Computed values

* InSn (#221): r²SCAN+rVV10 electronic DOS in a window of about ±0.2 eV centered on the Fermi energy 0.520 states/eV per atom, Fermi-surface average of v_F 13.53 10⁵ m/s
* ScBr2I (#12), at p = 2 GPa: rVV10 V/N 30 Å³/atom